Computed values

Within PBEsol on HSE06 geometries, a Sr$_{\mathrm{Hf}}$-Nb$_{\mathrm{Hf}}$ pair in monoclinic hafnium(IV) oxide (charge -2, spin 1/2, about C1 symmetry, nucleus: Sr with 7 O at 2.29 to 2.47 Å, part of the defect, 3.31 Å from the atom with the most spin) (remark: the isotropic part lacks core polarization) is found to have a strontium-87 Fermi-contact hyperfine coupling of 0.01 MHz and a ⁸⁷Sr anisotropic hyperfine coupling b (A∥ = a + 2b) of -0.12 MHz.

An Au$_{\mathrm{Ti}}$ center in tetragonal strontium titanium trioxide (charge -2, spin 1/2, about C1 symmetry, nucleus: Sr with 11 O at 2.55 to 2.91 Å, 3.4 Å from the atom with the most spin) was studied in DD-PBE0 on HSE06 geometries (remark: this charge is never the stable one; some of the distortion may be the host's own; the isotropic part lacks core polarization), where its strontium-87 Fermi-contact hyperfine coupling equals 0.63 MHz and its ⁸⁷Sr anisotropic hyperfine coupling b (A∥ = a + 2b) equals -0.02 MHz.